Simulation summary

YLuO3(0001) surface (space group R-3), 9.9 Å film
functional: HISS
ionization potential: 4.94 eV